## amorphous In-Zn oxide (In:Zn = 1:2), In atom (bonded to 5 O; 3.95 Å from the defect) at an O vacancy holding two H (charge +2; as one H on metal and a hydroxyl; the missing O was bonded to 2 In and 2 Zn; nearest metals In at 2.1 Å, Zn at 2.1 Å, Zn at 2.4 Å, In at 2.8 Å and Zn at 3.0 Å)
HSE06 on r2SCAN geometries results
remark: such values missed their lab check, which had only other elements; a learned potential made the glass
¹¹⁵In quadrupolar coupling constant C_Q: -254 MHz

## beta-Si3N4, Ti_{Si}-Va_{N} associate, defect charge +3, at the N position coordinated by 3 silicon atoms at 1.73 Å
DFT-r2SCAN results
remark: such values missed their lab check
ΔEB(N 1s) w.r.t. perfect bulk (initial-state approx., 1 atom, 4.3 Å from defect center): 2.19 eV